Calculated properties

Calculations on SrMo(PO4)2 in P-1, triclinic with r2SCAN+U yield a separation of the two highest valence bands in the VBM spin channel of 0.23 eV. With r2SCAN+U, we obtain for MnV4O12 in P1, triclinic a separation of the two highest valence bands in the VBM spin channel of 0.04 eV. Calculations on CuSe6F2 in P-1, triclinic with r2SCAN+rVV10 yield a separation of the two highest valence bands in the VBM spin channel of 0.25 eV. Calculations on Rb4CeAc3S8 in R-3m, rhombohedral with r2SCAN+rVV10 yield a separation of the two highest valence bands in the VBM spin channel of 1.94 eV and an E_VBM − E_VBM(opposite spin) of 1.93 eV.